Simulation summary

Q: What does DFT (r2SCAN) give for intermetallic Nb₆CrGa₂ (P6̄2m)?
A: The states at the Fermi level per eV per atom of its element (Nb 4d) is 0.86, the states at the Fermi level per eV per atom of its element (Cr 3d) is 1.26, the states at the Fermi level per eV per atom of its element (Ga 4s) is 0.016 and the states at the Fermi level per eV per atom of its element (Ga 4p) is 0.21.

Task: estimate the DFT (r2SCAN) result for intermetallic TiNbPd₂ (P4/mmm).
Answer: states at the Fermi level per eV per atom of its element (Ti 3d) 1.18, states at the Fermi level per eV per atom of its element (Nb 4d) 1.25 and states at the Fermi level per eV per atom of its element (Pd 4d) 0.31